First-principles data

Q: What does DFT (r2SCAN) give for TiCrSi2 (Pbam)?
A: The N_3d(E_F) of Ti in states/(eV·Ti atom) is 0.75, the N_3d(E_F) of Cr in states/(eV·Cr atom) is 0.99 and the N_3p(E_F) of Si in states/(eV·Si atom) is 0.13.

Task: estimate the DFT (r2SCAN) result for GdAuIn (P-62m).
Answer: N_5d(E_F) of Gd in states/(eV·Gd atom) 0.54, N_4f(E_F) of Gd in states/(eV·Gd atom) 0.029, N_5d(E_F) of Au in states/(eV·Au atom) 0.053, N_5s(E_F) of In in states/(eV·In atom) 0.021 and N_5p(E_F) of In in states/(eV·In atom) 0.29

Q: What does DFT (r2SCAN) give for Mg2CoRuP2 (Ibam)?
A: The N_3d(E_F) of Co in states/(eV·Co atom) is 0.61, the N_4d(E_F) of Ru in states/(eV·Ru atom) is 0.77 and the N_3p(E_F) of P in states/(eV·P atom) is 0.34.

Q: What does DFT (r2SCAN) give for CaPdPtIn2 (P4/nmm)?
A: The N_3d(E_F) of Ca in states/(eV·Ca atom) is 0.39, the N_4d(E_F) of Pd in states/(eV·Pd atom) is 0.16, the N_5d(E_F) of Pt in states/(eV·Pt atom) is 0.29, the N_5s(E_F) of In in states/(eV·In atom) is 0.062 and the N_5p(E_F) of In in states/(eV·In atom) is 0.54.

Q: What does DFT (r2SCAN) give for YSc2Zr (C2/m)?
A: The N_4d(E_F) of Y in states/(eV·Y atom) is 0.97, the N_3d(E_F) of Sc in states/(eV·Sc atom) is 0.86 and the N_4d(E_F) of Zr in states/(eV·Zr atom) is 0.87.

Q: What does DFT (r2SCAN) give for ZrNi2P2 (P-3m1)?
A: The N_4d(E_F) of Zr in states/(eV·Zr atom) is 0.57, the N_3d(E_F) of Ni in states/(eV·Ni atom) is 0.65 and the N_3p(E_F) of P in states/(eV·P atom) is 0.35.

Task: estimate the r²SCAN+rVV10 result for BaSrRhP (Amm2).
Answer: N_5d(E_F) of Ba in states/(eV·Ba atom) 0.14, N_4d(E_F) of Sr in states/(eV·Sr atom) 0.073, N_4d(E_F) of Rh in states/(eV·Rh atom) 0.18 and N_3p(E_F) of P in states/(eV·P atom) 0.091

Q: What does DFT (r2SCAN) give for EuPdTeO6 (P312)?
A: The N_5d(E_F) of Eu in states/(eV·Eu atom) is 0.042, the N_4f(E_F) of Eu in states/(eV·Eu atom) is 2.31, the N_4d(E_F) of Pd in states/(eV·Pd atom) is 0.65, the N_5s(E_F) of Te in states/(eV·Te atom) is 0.003, the N_5p(E_F) of Te in states/(eV·Te atom) is 0.018 and the N_2p(E_F) of O in states/(eV·O atom) is 0.14.